Simulation summary

Within r²SCAN+rVV10 shifted to the HSE06 gap, K2NaAgSe2 (space group Ibam) is found to have a real part of the refractive index for E ∥ a at 589 nm of 2.31, a n_b(589 nm) of 2.31 and a c-axis refractive index at 589 nm of 2.35.
mercuric cyanamide (space group P21/c) was studied in r²SCAN+rVV10 shifted to the HSE06 gap, where its n at 589 nm along the indicatrix axis 9° from the crystallographic c axis equals 1.82, its n_b(589 nm) equals 2.06 and its index of refraction at 589 nm approximately perpendicular to the bc-plane equals 2.60.
Within r²SCAN shifted to the HSE06 gap + spin-orbit coupling, Rb2K3NpO6 (space group C2/m) is found to have a refractive index at 589 nm in a direction 18° from the a axis of 1.81, a n_b(589 nm) of 1.82 and a n at 589 nm along the indicatrix axis 40° from the crystallographic c axis of 1.83.
C2H4O (space group P21/c) was studied in r²SCAN+rVV10 shifted to the HSE06 gap, where its n_b(589 nm) equals 1.52, its 589 nm index of refraction with vibration direction nearly normal to (001) equals 1.54 and its refractive index at 589 nm in a direction 10° from the a axis equals 1.58.
Al(NH3)3Cl3 (space group P-1) was studied in r²SCAN+rVV10 shifted to the HSE06 gap, where its refractive index at 589 nm in a direction 39° from the a axis equals 1.66, its n at 589 nm along the indicatrix axis 42° from the crystallographic c axis equals 1.66 and its index of refraction at 589 nm along a principal axis tilted 9° from b equals 1.67.
Within r²SCAN+rVV10 shifted to the HSE06 gap, Cs2MnTaS4 (space group Fddd) is found to have a real part of the refractive index for E ∥ a at 589 nm of 1.86, a n_b(589 nm) of 2.26 and a c-axis refractive index at 589 nm of 2.13.
Within r²SCAN+rVV10 shifted to the HSE06 gap, K2Cr2TiSe6 (space group C2/m) is found to have a refractive index at 589 nm in a direction 5° from the a axis of 2.85, a n_b(589 nm) of 2.90 and a 589 nm index of refraction with vibration direction nearly normal to (001) of 2.79.
Pb2Te3 (space group C2/c) was studied in r²SCAN+rVV10 shifted to the HSE06 gap, where its refractive index at 589 nm in a direction 52° from the a axis equals 4.89, its n at 589 nm along the indicatrix axis 34° from the crystallographic c axis equals 5.28 and its n_b(589 nm) equals 5.67.
Within r²SCAN shifted to the HSE06 gap, Cs2ZrW3O12 (space group C2) is found to have a n_b(589 nm) of 2.05, a real part of the refractive index for E ∥ a at 589 nm of 2.10 and an index of refraction at 589 nm for light polarized perpendicular to the ab-plane of 2.16.
Within r²SCAN+rVV10 shifted to the HSE06 gap, YPSe3S (space group P-1) is found to have a n at 589 nm along the indicatrix axis 15° from the crystallographic c axis of 2.50, an index of refraction at 589 nm along a principal axis tilted 10° from b of 2.69 and a refractive index at 589 nm in a direction 9° from the a axis of 2.77.
Within r²SCAN+rVV10 shifted to the HSE06 gap, C4H7I2NS2 (space group Cc) is found to have a refractive index at 589 nm in a direction 63° from the a axis of 1.93, a n_b(589 nm) of 2.28 and a n at 589 nm along the indicatrix axis 27° from the crystallographic c axis of 2.50.
Within r²SCAN shifted to the HSE06 gap + spin-orbit coupling, scandium sesquitelluride (space group R-3m) is found to have an index of refraction at 589 nm for light polarized perpendicular to the c-axis of 4.28 and a c-axis refractive index at 589 nm of 3.91.
Na2PmPuTe4 (space group P2/m) was studied in r²SCAN+rVV10 shifted to the HSE06 gap, where its 589 nm index of refraction with vibration direction nearly normal to (001) equals 2.65, its n_b(589 nm) equals 2.94 and its refractive index at 589 nm in a direction 5° from the a axis equals 3.13.
Within r²SCAN+rVV10 shifted to the HSE06 gap, Sr3GeP4 (space group Pnma) is found to have a real part of the refractive index for E ∥ a at 589 nm of 4.01, a n_b(589 nm) of 2.83 and a c-axis refractive index at 589 nm of 3.84.
Cd2P3I (space group C2/c) was studied in r²SCAN shifted to the HSE06 gap, where its n_b(589 nm) equals 3.36, its refractive index at 589 nm in a direction 21° from the a axis equals 3.40 and its n at 589 nm along the indicatrix axis 31° from the crystallographic c axis equals 3.45.
Rb2CdZn2Se4 (space group C2/m) was studied in r²SCAN+rVV10 shifted to the HSE06 gap, where its 589 nm index of refraction with vibration direction nearly normal to (001) equals 2.38, its refractive index at 589 nm in a direction 9° from the a axis equals 2.46 and its n_b(589 nm) equals 2.49.
Within r²SCAN+rVV10 shifted to the HSE06 gap, KNbOBr2Cl2 (space group C2) is found to have a n_b(589 nm) of 1.99, a n at 589 nm along the indicatrix axis 38° from the crystallographic c axis of 2.10 and a refractive index at 589 nm in a direction 23° from the a axis of 2.33.
Within r²SCAN+U shifted to the HSE06 gap, La2AlCrO6 (space group C2/m) is found to have an index of refraction at 589 nm approximately perpendicular to the bc-plane of 2.12, an index of refraction at 589 nm along a principal axis tilted 9° from b of 2.12 and a n at 589 nm along the indicatrix axis 4° from the crystallographic c axis of 2.15.
Within r²SCAN+rVV10 shifted to the HSE06 gap, Rb2Cu2PaSe4 (space group C2/m) is found to have an index of refraction at 589 nm for light polarized perpendicular to the ab-plane of 2.38, a n_b(589 nm) of 2.62 and a real part of the refractive index for E ∥ a at 589 nm of 2.69.
Within r²SCAN shifted to the HSE06 gap, LaAlF6 (space group R-3m) is found to have an index of refraction at 589 nm for light polarized perpendicular to the c-axis of 1.51 and a c-axis refractive index at 589 nm of 1.52.
Within r²SCAN shifted to the HSE06 gap, ThHfFe2H6 (space group R-3m) is found to have an index of refraction at 589 nm for light polarized perpendicular to the c-axis of 4.77 and a c-axis refractive index at 589 nm of 4.83.
C20H22N2NiO10S2 (space group P-1) was studied in r²SCAN+rVV10 shifted to the HSE06 gap, where its refractive index at 589 nm in a direction 40° from the a axis equals 1.54, its 589 nm index of refraction with vibration direction nearly normal to (001) equals 1.90 and its index of refraction at 589 nm along a principal axis tilted 13° from b equals 1.95.
Within r²SCAN shifted to the HSE06 gap, Li2CaUSe4 (space group P2/m) is found to have a refractive index at 589 nm in a direction 40° from the a axis of 2.30, a n at 589 nm along the indicatrix axis 20° from the crystallographic c axis of 2.49 and a n_b(589 nm) of 2.52.
C3H16N2O8P2 (space group C2/c) was studied in r²SCAN+rVV10 shifted to the HSE06 gap, where its n at 589 nm along the indicatrix axis 22° from the crystallographic c axis equals 1.56, its n_b(589 nm) equals 1.58 and its refractive index at 589 nm in a direction 15° from the a axis equals 1.58.
Within r²SCAN+rVV10 shifted to the HSE06 gap, HgScF5 (space group Immm) is found to have a real part of the refractive index for E ∥ a at 589 nm of 1.55, a n_b(589 nm) of 1.53 and a c-axis refractive index at 589 nm of 1.58.
Within r²SCAN+rVV10 shifted to the HSE06 gap, C16H18N4S2 (space group P21/c) is found to have a n_b(589 nm) of 1.73, a refractive index at 589 nm in a direction 37° from the a axis of 1.83 and a n at 589 nm along the indicatrix axis 52° from the crystallographic c axis of 2.04.
CsK2AgO2 (space group I4/mmm) was studied in r²SCAN+rVV10 shifted to the HSE06 gap, where its index of refraction at 589 nm for light polarized perpendicular to the c-axis equals 1.89 and its c-axis refractive index at 589 nm equals 2.11.
Within r²SCAN+rVV10 shifted to the HSE06 gap, BaSrSnSe4 (space group Ama2) is found to have a real part of the refractive index for E ∥ a at 589 nm of 2.55, a n_b(589 nm) of 2.50 and a c-axis refractive index at 589 nm of 2.60.
Li2FeIn(P2O7)2 (space group P1) was studied in r²SCAN+U shifted to the HSE06 gap, where its index of refraction at 589 nm along a principal axis tilted 34° from b equals 1.64, its n at 589 nm along the indicatrix axis 46° from the crystallographic c axis equals 1.67 and its n at 589 nm along the indicatrix axis 45° from the crystallographic c axis equals 1.68.
AuInGeS3 (space group Cmcm) was studied in r²SCAN shifted to the HSE06 gap, where its real part of the refractive index for E ∥ a at 589 nm equals 3.59, its n_b(589 nm) equals 3.84 and its c-axis refractive index at 589 nm equals 4.18.
C26H36NiO4P2 (space group P-1) was studied in r²SCAN+rVV10 shifted to the HSE06 gap, where its index of refraction at 589 nm along a principal axis tilted 37° from b equals 1.62, its n at 589 nm along the indicatrix axis 4° from the crystallographic c axis equals 1.82 and its refractive index at 589 nm in a direction 19° from the a axis equals 1.87.
C28H40B2N8Ni (space group P-1) was studied in r²SCAN+rVV10 shifted to the HSE06 gap, where its refractive index at 589 nm in a direction 45° from the a axis equals 1.62, its index of refraction at 589 nm along a principal axis tilted 37° from b equals 1.69 and its n at 589 nm along the indicatrix axis 47° from the crystallographic c axis equals 1.74.